{"compound": "trigonal NaIrS₂", "space_group": "P-3m1, No. 164", "method": "PET-OMat-S (machine-learned potential)", "softest optical mode frequency at q = 0 (negative if unstable) [cm^-1]": 109.6, "direction-averaged lattice contribution to the thermal conductivity at room temperature [W m-1 K-1]": 14.21, "phonon thermal conductivity perpendicular to the c-axis at room temperature [W m-1 K-1]": 20.16, "c-axis lattice thermal conductivity at room temperature [W m-1 K-1]": 2.312, "lattice thermal conductivity (κ_xx + κ_yy + κ_zz)/3 at room temperature with one isotope per element [W m-1 K-1]": 14.32}